Task: estimate the rev-vdW-DF2 result for the band of the twist of CH2 bonded to C and N (mixed with the wag of CH2 bonded to C and N; one mode per cell) at the reacting site after the step O-H* + (O)2Hf(NEtMe)2* → (O)3Hf(NEtMe)* + HNEtMe (earlier: Hf(NEtMe)4 binds at O-H and loses NEtMe as HNEtMe, then the grafted group loses NEtMe as HNEtMe to another O-H) on amorphous SiO2 slab bearing 4.1 OH per square nanometer of surface (A_cell = 1.5 nm²) (remark: not checked against measurements; one small patch, and a learned potential made the glass; the product may have lower forms).
Answer: IR intensity per cell with the field normal to the surface 1.5 km/mol

Q: What does HSE06 on r²SCAN geometries give for K interstitial in a-SnO2 (q = +1, mean over supercells) (remark: not checked against measurements; a learned potential made the glass)?
A: The energy barrier to migrate 10 Å from the most stable site is 3.72 eV.

Task: estimate the PBEsol result for the open step edge parallel to [11-2] between (111) terraces of Pt (space group Fm-3m, no. 225) (stepped (465) face without reconstruction, monolayer steps, 13.8 Å terrace width, 10-coordinate Pt atom counting bonds up to 3.32 Å).
Answer: outward relaxation perpendicular to the vicinal surface relative to the bulk-terminated position 0.22 angstrom, average bond length change relative to bulk 1.0 % and centre of gravity of the occupied d states referenced to the Fermi energy -2.78 eV

Task: estimate the PBEsol result for rock salt Al0.75Sc0.25N with Ti on 8.33% of the cation sites and C on 8.33% of the anion sites (stress-free, one quasi-random Al32Sc12Ti4C4N44 cell) (remark: the same calculation in HSE06 missed its lab check).
Answer: calculated bandgap (counting any defect levels) 0.6 eV

Task: estimate the r²SCAN (VASP) result for Pb solute atom at an Au lattice site, coherent TB on (111), in Au (space group Fm-3m, no. 225).
Answer: Bader charge of Pb at the site nearest the fault plane 0.7 e, minimum Pb–Au separation for the site nearest the fault plane 2.985 angstrom, distance of the Pb atom from its nominal position when occupying the site nearest the fault plane 0.00 angstrom, lead Bader net charge away from the fault (bulk-like site) 0.7 e, minimum Pb–Au distance far from the fault plane 2.979 angstrom and distance of the Pb atom from its ideal site in the bulk-like region far from the fault 0.00 angstrom

Task: estimate the r²SCAN+rVV10 result for a CuInP2S6-type monolayer of CuBiP2S6 (relaxed from a polar start, dipole pointing up) (remark: not checked against measurements).
Answer: d_min(Bi–S) for Bi with CN = 6 2.77 angstrom, d_max(Bi–S) for 6-coordinated Bi 2.91 angstrom and d_Cu–S for Cu with CN = 3 2.23 angstrom

Q: What does HSE06 on r²SCAN+rVV10 geometries give for oxygen-doped 2H-MoSe2 (P63/mmc) at a doping level of 6.7×10²⁰ atoms/cm³ (2.08% Se-site substitution) (neutral dopants periodically arranged in the layered bulk, cell fixed to the undoped r2SCAN+rVV10 one, spin-orbit interaction omitted) (remark: not checked against measurements)?
A: The doping-induced energy shift of the bottom level of the split CB edge manifold is 0.014 eV, the spectral weight of the lowest CBM-derived level is 61 %, the ΔE of the second-lowest split CBM level (doped minus undoped) is 0.087 eV and the Bloch spectral weight of the next-to-lowest level of the split CB edge is 36 %.

Task: estimate the CCSD(T)//ωB97X-D3(BJ) result for the gas-phase dissociative electron attachment e⁻ + SbMe2Ph → SbMePh + CH3⁻ (remark: not checked against measurements).
Answer: minimum energy thermochemically required for the reaction at 0 K 2.40 eV

Task: estimate the r²SCAN on HSE06 geometries result for C on O's site next to Ti on Hf's site in HfO2 (space group Pca21) (charge +1, spin 1/2, on the O site with 3 Hf at a mean 2.10 Å, about C1 symmetry, nucleus: Ti with 6 O at 1.92 to 2.20 Å and 1 C at 1.94 Å, part of the defect, 1.94 Å from the atom with the most spin) (remark: transition-metal guests' couplings missed their lab check; this charge is never the stable one; much of the isotropic part may be the PAW potential's error; the electron may be partly the host's own; the orbital term is left out, and may be large; in a test radical the isotropic part was over 25% off the all-electron value).
Answer: isotropic hyperfine parameter a for ⁴⁷Ti 2.19 MHz

Q: What does r²SCAN+rVV10//rev-vdW-DF2 give for the dissociation of adsorbed CH3 into adsorbed CH2 and H on Ir(100) (remark: not checked against measurements)?
A: The energy change of the surface reaction, each species adsorbed on its own is -0.46 eV.

Q: What does harmonic transition-state theory on optB88-vdW//rev-vdW-DF2 give for the dissociation of Ru(acac)3* into Ru(acac)2* and acac* on Ru(10-15) with 5.9 preadsorbed O atoms per nm² (1.69 nm² cell, acac: acetylacetonate) (remark: the same calculation in rev-vdW-DF2 missed its lab check on clean surfaces' barriers; the layer rearranges into a higher form than its reference, and a lower one may exist; the search may have missed a lower arrangement of the layer; may be too fast, as any rise to the separated fragments isn't counted)?
A: The log10 of the rate constant of the forward reaction in s⁻¹ at 200 °C is 6.2, the log10 of the rate constant of the forward reaction in s⁻¹ at 300 °C is 7.5, the log10 of the rate constant of the forward reaction in s⁻¹ at 400 °C is 8.3 and the log10(reaction probability per collision from the gas) at 300 °C, site blocking by the layer ignored is 0.0.

Q: What does rev-vdW-DF2 give for surface reaction SiH3CH3* → CH3* + SiH3* over Si-terminated tetragonal MoSi2(112) pre-covered by 5.6 I atoms per square nanometre (lateral cell area: 1.24 nm²) (remark: this method missed its lab check on clean surfaces' barriers; the barrier may be far too high, as the path may not begin at the reactant's lowest pose; the surface itself rearranges; the layer rearranges into a higher form than its reference, and a lower one may exist; the search may have missed a lower arrangement of the layer)?
A: The transition-state energy referenced to the vapour-phase reactant is 1.92 eV.

Q: What does PBEsol on HSE06 geometries give for a nearest-neighbor Ti(Al)–S(N) pair in AlN (charge 0, spin 1, about C3v symmetry, nucleus: Al with 4 N at 1.86 to 1.94 Å, 2.72 Å from the atom with the most spin, mean of 3 alike)?
A: The ²⁷Al quadrupolar coupling constant is 2.64 MHz and the local spin population from Voronoi analysis is 0.036 electrons.

Task: estimate the ωB97M(2) with measured sublimation enthalpies result for the reaction Cu(acac)2(g) + H2(g) → Cu(s) + 2 Hacac(g) (Hacac: acetylacetone (enol), acac: acetylacetonate) (remark: the same calculation in ωB97M-V missed its lab check).
Answer: ΔH_r at 298 K -0.95 eV

Task: estimate the harmonic transition-state theory on r²SCAN+rVV10//rev-vdW-DF2 result for the reaction MoO2(acac)2* → MoO2(CH3C(O)CHC(CH2)O)(acac)* + H* on Mo(321) precovered with 5.4 Al per nm² (1.67 nm² cell, acac: acetylacetonate) (remark: the same calculation in rev-vdW-DF2 missed its lab check on clean surfaces' barriers; may be too fast, as any rise to the separated fragments isn't counted).
Answer: log10 of the rate constant of the forward reaction in s⁻¹ at 200 °C 12.1, log10 of the rate constant of the forward reaction in s⁻¹ at 300 °C 12.3, log10 of the rate constant of the forward reaction in s⁻¹ at 400 °C 12.4 and log10 of the probability of reaction per surface impingement from the gas at 300 °C 0.0

Task: estimate the r²SCAN result for a Be(Ta) center in rocksalt TaC (space group Fm-3m, no. 225) (remark: not checked against measurements).
Answer: lowest eigenvalue of the elastic dipole tensor (positive for lattice expansion) -6.9 eV, intermediate eigenvalue of the elastic dipole tensor (positive for lattice expansion) -6.9 eV and elastic dipole tensor, max. principal value (> 0 for expansion) -2.7 eV